Formula; Symmetry; Case; Method; Remark; Result
hexagonal CaTa4O11; P6_322; p-type conduction; r²SCAN with spin–orbit coupling; -; "thermopower at 600 K for a doping level of 1e+18 cm⁻³ 725 μV K⁻¹; thermopower at 600 K for a doping level of 1e+19 cm⁻³ 527 μV K⁻¹; thermopower at 600 K for a doping level of 1e+20 cm⁻³ 335 μV K⁻¹; thermopower at 600 K for a doping level of 1e+21 cm⁻³ 172 μV K⁻¹"
NiTeO4; P21/c; -; r²SCAN+U; -; "F_vib(50 K) 73 meV per atom; F_vib(100 K) 72 meV per atom; F_vib(200 K) 65 meV per atom; F_vib(298 K) 51 meV per atom; F_vib(600 K) -26 meV per atom; F_vib(1000 K) -183 meV per atom"
InBr3; C2/m; electrons; HSE06 with spin–orbit coupling; -; "(S²σ/τ)_max at room temperature 8.6 ×10¹⁰ W/(m K² s); (S²σ/τ)_max at T = 600 K 22 ×10¹⁰ W/(m K² s); (S²σ/τ)_max at T = 900 K 31 ×10¹⁰ W/(m K² s)"
rhombohedral Sr4PtO6; R-3c; electrons in the conduction band; HSE06 with spin–orbit coupling; -; "thermopower at 600 K for a doping level of 1e+18 cm⁻³ -806 μV K⁻¹; thermopower at 600 K for a doping level of 1e+19 cm⁻³ -607 μV K⁻¹; thermopower at 600 K for a doping level of 1e+20 cm⁻³ -408 μV K⁻¹; thermopower at 600 K for a doping level of 1e+21 cm⁻³ -208 μV K⁻¹"
AgScZrSe4; Imma; -; r²SCAN+rVV10; -; "max. phonon frequency 288 cm⁻¹; maximum longitudinal phonon frequency at the Gamma point 288 cm⁻¹; phonon band centre 144 cm⁻¹; Debye temperature from the first moment of the phonon density of states 277 K; width of the widest forbidden frequency range between phonon bands 0 cm⁻¹; vibrational zero-point energy 26.8 meV per atom"
hexagonal BaAl2O4; P6_3; -; DFT-r2SCAN; -; "root mean square atomic displacement (Ba, ∥ c, 298 K) 0.092 Å; u_rms of Ba perpendicular to c at 298 K 0.097 Å; root mean square atomic displacement (Al, ∥ c, 298 K) 0.081 Å; u_rms of Al perpendicular to c at 298 K 0.075 Å; root mean square atomic displacement (O, ∥ c, 298 K) 0.130 Å; u_rms of O perpendicular to c at 298 K 0.110 Å"
Sr2CaMoO6; Fm-3m; -; DFT-r2SCAN; -; "energy above the hull (EAH) 68 meV per atom; energy of cohesion 5.70 eV per atom; calculated density 4.82 g/cm3"
tetragonal Ba3Si4; P4_2/mnm; -; DFT-r2SCAN; -; "root mean square atomic displacement (Ba, ∥ c, 298 K) 0.115 Å; u_rms of Ba perpendicular to c at 298 K 0.112 Å; root mean square atomic displacement (Si, ∥ c, 298 K) 0.112 Å; u_rms of Si perpendicular to c at 298 K 0.112 Å"
LaTiTaO6; Pna21; -; DFT-r2SCAN; -; calculated Eg (nonpolar reference) 3.34 eV
BaAg2SnSe4; I222; -; HSE06 with spin–orbit coupling; -; "σa/τ (undoped, 600 K) 0.00062 ×10¹⁸ per Ω m s; σa/τ (undoped, 900 K) 0.019 ×10¹⁸ per Ω m s; intrinsic b-axis conductivity normalised by the relaxation time τ at 600 K 0.00051 ×10¹⁸ per Ω m s; intrinsic b-axis conductivity normalised by the relaxation time τ at 900 K 0.016 ×10¹⁸ per Ω m s; intrinsic electrical conductivity in the c direction divided by the relaxation time at 600 K 0.00027 ×10¹⁸ per Ω m s; intrinsic electrical conductivity in the c direction divided by the relaxation time at 900 K 0.0087 ×10¹⁸ per Ω m s"
β-Ag2Te; P2_1/c; electrons in the conduction band; r²SCAN with spin–orbit coupling; The undoped crystal's own electrons and holes change the coefficient by 10 μV/K or more up to 10¹⁹ per cm³ at 300 K, up to 10¹⁹ at 600 K and up to 10²⁰ at 900 K, and the second set's often at heavier doping and lower temperature too. Those values, of which some even have their sign reversed, hang on the overlap, and on giving electrons and holes the same relaxation time. r2SCAN can close a real gap. HSE06 gives these bands a gap of 0.03 eV; "(S²σ/τ)_max at room temperature 0.99 ×10¹⁰ W/(m K² s); (S²σ/τ)_max at T = 600 K 3.3 ×10¹⁰ W/(m K² s); (S²σ/τ)_max at T = 900 K 9.2 ×10¹⁰ W/(m K² s)"
orthorhombic IrS2; Pnma; at 300 K; DFT-r2SCAN; -; "intragranular κ_lat along the a axis (grain size 100 nm) 5.2 W/(m·K); intragranular κ_lat along the b axis (grain size 100 nm) 24 W/(m·K); lattice thermal conductivity along the c axis within a single 100 nm grain 6.5 W/(m·K)"
monoclinic PbS3; P2_1/m; -; r²SCAN and r²SCAN+rVV10; -; static relative permittivity 24.7
CsCl-type CsAu; Pm-3m; holes; HSE06 with spin–orbit coupling; -; "thermopower at room temperature for a doping level of 1e+18 cm⁻³ 270 μV K⁻¹; thermopower at room temperature for a doping level of 1e+19 cm⁻³ 106 μV K⁻¹; thermopower at room temperature for a doping level of 1e+20 cm⁻³ 30 μV K⁻¹"
monoclinic Bi3CuS5; C2/m; electrons in the conduction band; r²SCAN with spin–orbit coupling; The undoped crystal's own electrons and holes change the coefficient by 10 μV/K or more up to 10¹⁹ per cm³ at 300 K, up to 10²⁰ at 600 K and up to 10²⁰ at 900 K, and the second set's often at heavier doping and lower temperature too. Those values hang on the gap, and on giving electrons and holes the same relaxation time. r2SCAN usually makes a gap too narrow. HSE06 gives these bands a gap of 0.38 eV; maximum S²σ/τ at 900 K for abs(S) ≥ 100 μV/K 9.1 ×10¹⁰ W/(m K² s)
NiGeS; Pca21; -; DFT-r2SCAN; -; "elastic stiffness constant C44 67.6 GPa; elastic stiffness constant C55 75.3 GPa; elastic stiffness constant C66 69.6 GPa"